First-principles data

r2SCAN+rVV10 run on ScNaI2Cl6 (space group C2/m, no. 12) finished: net magnetic moment μ = 0.00 μ_B/atom
r²SCAN run on thallium boride (TlB6) (space group Pm-3m, no. 221) finished: density = 5.86 g cm⁻³, E_hull (compound itself excluded from the hull) = 246 meV/atom, cohesion energy = 5.36 eV/atom, electronic DOS g(EF) = 0.41 per eV per atom
r²SCAN run on Pt2ZrIn (space group Fm-3m) finished: heat of formation = -0.91 eV/atom
r²SCAN run on arsenic trihydroxide (H3AsO3) (space group R-3, no. 148) finished: density = 2.68 g cm⁻³, E_hull (compound itself excluded from the hull) = 42 meV/atom, cohesion energy = 3.71 eV/atom
r²SCAN run on hafnium(IV) oxide (HfO2) (space group Pbcn, no. 60) finished: density = 9.51 g cm⁻³, E_hull (compound itself excluded from the hull) = 27 meV/atom, cohesion energy = 7.79 eV/atom; vs experiment: HfO2 (phase not stated): density 10.01 g/cm³, cohesive energy 7.815 eV per atom (heats of formation)
HSE run on ordered LiCd0.75Zn0.25P (space group P-4m2, no. 115) finished: calculated band gap Eg = 1.62 eV
HSE run on germanium(II) bromide (GeBr2) (space group P-3m1, no. 164) finished: calculated band gap Eg = 2.95 eV
HSE run on ordered BiBr1.5Cl1.5 (space group P-31m, no. 162) finished: calculated minimum direct band gap = 3.65 eV
r²SCAN run on potassium silver gallium sulfide (K4AgGaS4) (space group I222, no. 23) finished: density = 2.79 g cm⁻³, E_hull (compound itself excluded from the hull) = 21 meV/atom, cohesion energy = 3.24 eV/atom
r²SCAN run on LiLuSn2 intermetallic (space group Cmcm, no. 63) finished: heat of formation = -0.34 eV/atom
PBEsol with the coupling to phonons run on ThSn2 intermetallic (space group Cmcm, no. 63) finished: γ = 3.47 mJ/(mol K²)
a calculation of effective masses (r2SCAN on HSE06's structure, without spin-orbit coupling) run on potassium rhodium indium hydride (K2RhInH6) (space group R3m, no. 160) finished: depth of the highest opposite-spin valence state below the valence band maximum = 0.00 eV, direction-averaged effective mass of electrons or holes, whichever is heavier (r2SCAN) = 3.04 m_e
r²SCAN run on barium platinum germanide (BaPtGe3) (space group I4mm, no. 107) finished: heat of formation = -0.68 eV/atom
GGA-PBEsol run on Zr2Nb3Al intermetallic (space group R-3m, no. 166) finished: heat of formation = -0.13 eV/atom
r²SCAN run on ThWO7Te (space group P21/c, no. 14) finished: DOS effective mass of electrons mde = 2.03 m_e, smallest principal value of the conduction-band effective mass tensor = 1.71 m_e, m*e along the heaviest axis = 4.14 m_e, CB to CB+1 separation ΔE at the CBM k-point = 0.12 eV, m*_DOS,h = 1.59 m_e, smallest principal effective mass of holes = 0.84 m_e
r²SCAN run on BaN3F (space group P4/nmm, no. 129) finished: maximum phonon frequency ω_max at the Gamma point (no NAC) = 2200 cm^-1, frequency of the most intense Raman mode in the 120–400 cm⁻¹ range = 202 cm^-1, differential Raman cross-section per unit volume of the most intense peak between 120 and 400 cm⁻¹ = 132.1 10⁻⁹ per cm and steradian, combined scattering efficiency of all Raman peaks from 120 to 400 cm⁻¹ (longitudinal optical phonons omitted) = 169.8 10⁻⁹ per cm and steradian, Raman area ratio A_peak/A_total (strongest peak within 120–400 cm⁻¹ over full spectrum) = 21 %
r2SCAN+rVV10 run on cesium gold sulfide (CsAuS2) (space group P4/mbm, no. 127) finished: calculated band gap Eg = 1.19 eV
PBEsol, for the best-conducting or the mean polarisation run on HgTlBi (space group P3m1), wavelength: 800, thickness: 10 finished: lowest plasmon resonance energy (max-conductivity or avg. polarization) = 9.96 eV
r2SCAN+rVV10, from the Fermi surface run on lutetium zirconium antimonide (Lu2ZrSb2) (space group P4/nmm, no. 129) finished: average plasma frequency = 2.69 eV
r²SCAN run on silver(I) tellurite (Ag2TeO3) (space group Cm, no. 8) finished: heat of formation = -0.61 eV/atom
HSE06+D3 run on KZnAs (space group Pnma) finished: net magnetic moment μ = 0.00 μ_B/atom
the Bethe-Salpeter equation (on r2SCAN's bands) run on mercury uranium oxide (HgUO4) (space group R-3m, no. 166) finished: BSE binding energy of the lowest singlet exciton = 0.342 eV, splitting between the lowest singlet and the lowest bright exciton = 27 meV, total oscillator strength density of the lowest-lying bright exciton = 5.32 per nm³, first bright exciton's oscillator strength in its most strongly absorbed polarisation = 8.0 per nm³, ΔEST = 128.3 meV
HSE run on lithium tetrahydrogallate (LiGaH4) (space group I41/a, no. 88) finished: calculated band gap Eg = 4.85 eV
HSE run on silver hexafluorotantalate (AgTaF6) (space group R-3, no. 148) finished: calculated minimum direct band gap = 5.57 eV
r2SCAN+rVV10 run on calcium lanthanum palladium nitride (Ca3LaPd4N4) (space group P4/mmm, no. 123) finished: highest plasma frequency ωp in any direction = 6.33 eV, plasma frequency anisotropy ωp,max/ωp,mid = 4.1
r²SCAN run on trilithium vanadate (Li3VO4) (space group Pmn21, no. 31) finished: electronic dielectric permittivity εel (r2SCAN meta-GGA) = 3.08
r2SCAN+rVV10 run on lithium bismuth antimonide (LiBiSb2) (space group P4/mmm, no. 123) finished: density = 7.23 g cm⁻³, E_hull (compound itself excluded from the hull) = 76 meV/atom, cohesion energy = 2.62 eV/atom, electronic DOS g(EF) = 0.41 per eV per atom
HSE run on Zn2BeO3 (space group Cmc21) finished: heat of formation = -1.96 eV/atom
HSE run on ordered YOI0.5Br0.5 (space group R3m, no. 160) finished: calculated band gap Eg = 3.19 eV
r2SCAN+rVV10 run on diindium pentatelluride(I) finished: density = 5.86 g cm⁻³, E_hull (compound itself excluded from the hull) = -11 meV/atom, cohesion energy = 2.85 eV/atom
HSE run on TeBr2Cl2 (space group I-42m) finished: calculated minimum direct band gap = 3.52 eV
r2SCAN+rVV10 run on sodium indium selenide (NaInSe2) (space group I-42d, no. 122) finished: pressure coefficient of the mean refractive index = 38.33 10⁻³ per GPa, highest AO figure of merit for longitudinal acoustic waves = 40.01 10⁻¹⁵ s³/kg, maximum Brillouin figure of merit n⁷p²/(ρv) = 437.2 10⁻⁹ m² s/kg